Computed values

Crystal; Space group; Functional; Result
C3O3N3Cl3; C2/c; HSE06+D3; heat of formation -0.31 eV/atom
Ni2Mn3O8; #12; PBE; "theoretical density 5.25 g/cc; E_compound − E_competing phases 37 meV per atom; cohesive energy per atom 4.94 eV/atom"
KO3; #140; r2SCAN, with faces that PET-OMat relaxed and DFT didn't; formation energy of a 5 nm nanoparticle (slabs relaxed with an MLIP only) -0.650 eV/atom
PbNiO3; R3c; r2SCAN; V/N 11.7 Å^3/atom
CsAlTeS; #2; HSEsol; "calculated smallest valence-to-conduction band separation at the same k-point 3.68 eV; theoretical density 3.65 g/cc; E_compound − E_competing phases 12 meV per atom"
BaPbTe2; #166; r2SCAN+rVV10; net magnetization 0.00 μB per atom
PbBiSe2F; #62; HSE06; calculated E_gap 1.77 eV
Ba3VO3(BO3); #14; r2SCAN+U; calculated E_gap 1.32 eV
CsK2Ag3Sb2; #166; HSE06; net magnetization 0.00 μB per atom
Cs2As3; #69; PBE; heat of formation -0.47 eV/atom
CsCu3TiS4; #21; r2SCAN+rVV10; V/N 20.4 Å^3/atom
MnPtGe2O6; #65; r2SCAN; V/N 10.5 Å^3/atom